First-principles data

compound; space group; system; theory; remark; result
La₃Zn₂ intermetallic; I4/mmm; Gd replacing La (Gd_La) (13-fold site), on 1 of 15 sublattice sites; DFT (r2SCAN); doubtful: the cells may be in different spin or electronic states, so their differences needn't come from the stated change; density of states within about 0.4 eV of the Fermi level 0.914 states/eV per atom
BaRuV2O8; P-3m1; Ta substituting for V, 1 in 6; hybrid DFT (HSE06); -; "density of states within about 0.4 eV of the Fermi level 0.001 states/eV per atom; net spin moment of the cell 6 μB; largest spin moment on one atom 1.257 μB"
TiTa₅C₅Si; Cm; O replacing C (O_C) (site 4 of 5), 6.67% O substitution; DFT (PBEsol); -; density of states within about 0.4 eV of the Fermi level 0.362 states/eV per atom
Pd₂In intermetallic; C2/m; -; DFT (r2SCAN); -; density of states within about 0.4 eV of the Fermi level 0.308 states/eV per atom
LaRhAsO; P4/nmm; neutral As vacancy, 32-atom cell; rMS-RPBEl; -; density of states within about 0.4 eV of the Fermi level 0.340 states/eV per atom
Ga₂In₂BAs₅; R3m; Si replacing As (Si_As) (next to 1 Ga and 3 In), 20% Si substitution; DFT (r2SCAN); -; density of states within about 0.4 eV of the Fermi level 0.152 states/eV per atom
NbMoN2; P63/mmc; F substituting for N, 25% F; TPSS; -; density of states within about 0.4 eV of the Fermi level 0.383 states/eV per atom
TaPt2; Immm; neutral H interstitial, 27-atom cell; hybrid DFT (HSE06); -; density of states within about 0.4 eV of the Fermi level 0.399 states/eV per atom
Mg₃In intermetallic; P6₃/mmc; Pb replacing In (Pb_In), on 1 of 12 sublattice sites; DFT (r2SCAN); -; density of states within about 0.4 eV of the Fermi level 0.407 states/eV per atom
Al₂Ga₂N₃As; P1; S replacing As (S_As) (next to 1 Al and 3 Ga), on 1 of 4 sublattice sites; DFT (r2SCAN); -; density of states within about 0.4 eV of the Fermi level 0.080 states/eV per atom
Y₄Pt₄GaSn₅ intermetallic; P1; -; DFT (PBEsol); -; "density of states within about 0.4 eV of the Fermi level 0.474 states/eV per atom; energy of mixing from Y2Pt2Ga3 and Y2Pt2Sn3 in the C2/m structure -1.032 meV/atom"
zirconium cobalt carbide (ZrCoC); P6̄2m; neutral C vacancy defect (v_C) (9-fold site), cell size N_atoms = 27; r2SCAN+rVV10; -; "density of states within about 0.4 eV of the Fermi level 0.408 states/eV per atom; spin polarisation near the Fermi level -8.89 %; net spin moment of the cell 6.739 μB; largest spin moment on one atom 1.299 μB"
LaRu4Cu3O12; Im-3; F substituting for O, 1 in 24; DFT (r2SCAN); -; density of states within about 0.4 eV of the Fermi level 0.740 states/eV per atom
IrNi₇ intermetallic; Fm3̄m; In replacing Ir (In_Ir), on 1 of 4 sublattice sites; DFT (r2SCAN); -; "density of states within about 0.4 eV of the Fermi level 1.093 states/eV per atom; spin polarisation near the Fermi level -67.48 %; largest spin moment on one atom 0.934 μB"
zirconium ruthenium silicide (ZrRuSi); Cc; neutral Ru antisite on the Zr site (Ru_Zr) (11-fold site), cell size N_atoms = 36; rMS-RPBEl; doubtful: the average over energy may be far from the value at the Fermi level itself, and can even change the other way; density of states within about 0.4 eV of the Fermi level 0.429 states/eV per atom
Ta3Nb4CN6; I4mm; O substituting for N (site 3 of 6), 16.7% O; DFT (PBEsol); -; density of states within about 0.4 eV of the Fermi level 0.407 states/eV per atom
Cu₄Sr₂GeAs₃; C222; Hf replacing Sr (Hf_Sr), on 1 of 6 sublattice sites; DFT (PBEsol); doubtful: it relaxed to a cell whose proportions differ from the given one's by over 8%; density of states within about 0.4 eV of the Fermi level 0.246 states/eV per atom
Sn₂TaS₂Se₄; P3m1; Cl replacing S (Cl_S) (next to 3 Ta), on 1 of 8 sublattice sites; HSEsol; doubtful: the average over energy may be far from the value at the Fermi level itself, and can even change the other way; density of states within about 0.4 eV of the Fermi level 0.166 states/eV per atom
SnLa₆P₂Se₃; P1̄; -; DFT (PBEsol); -; density of states within about 0.4 eV of the Fermi level 0.392 states/eV per atom
Mg2RhAl3; P63/mmc; -; DFT (PBEsol); -; density of states within about 0.4 eV of the Fermi level 0.401 states/eV per atom
lanthanum iridium gallium arsenide (La₂Ir₄GaAs₃); P4̄m2; neutral La vacancy defect (v_La), cell size N_atoms = 30; hybrid DFT (HSE06); -; density of states within about 0.4 eV of the Fermi level 0.352 states/eV per atom
Nb₆CN₅; P6̄m2; -; hybrid DFT (HSE06); -; density of states within about 0.4 eV of the Fermi level 0.223 states/eV per atom
TiAl3-type InPd₃; -; -; r2SCAN+rVV10; -; density of states within about 0.4 eV of the Fermi level 0.482 states/eV per atom
La2NiO4; Cmce; P substituting for O (next to 2 Ni), 6.25% P; BEEF-vdW; -; "density of states within about 0.4 eV of the Fermi level 0.286 states/eV per atom; spin polarisation near the Fermi level -26.46 %; net spin moment of the cell 3.584 μB; largest spin moment on one atom 1.163 μB"